Computed values

Calculations on a single F-for-O substitution in an amorphous InGaZnO4 model obtained by cooling at 3 K ps⁻¹ (O site originally coordinated by Ga (1.82 Å), Zn (1.91 Å) and In (2.07 Å)) with HISS (remark: a learned potential made the glass; not checked against measurements; one site in one model; the ion has left its site, so it's more like an interstitial near a neutral vacancy; includes a lasting rearrangement of the glass) yield a (+/-) charge transition level below the CBM of -0.19 eV.